Simulation summary

Compound	Space group	Case	Method	¹⁷O isotropic hyperfine coupling constant [MHz]	Anisotropic part b of the ¹⁷O hyperfine interaction (A∥ = a_iso + 2b) [MHz]	¹⁷O CQ [MHz]	Spin-up minus spin-down electron count in the atom's Voronoi cell [electrons]
monoclinic HfO₂	P2₁/c	complex formed by a Ti substitutional on Hf and a Lu substitutional on Hf, charge +2, spin 3/2, about C1 symmetry, nucleus: O with 1 Ti at 2.12 Å and 2 Hf at 2.24 to 2.29 Å, with the most spin	DD-PBE0 on HSE06 geometries	-15.2	-40.9	-13.6	0.827